{"formula": "PbSnLa₂O₂", "sg": "P4mm, tetragonal", "xc": "rev-vdW-DF2", "remark": "doubtful: it includes the strain energy of another functional's geometry", "mixing enthalpy with respect to P4/nmm LaSnO and P4/nmm LaPbO [meV/atom]": 3.282}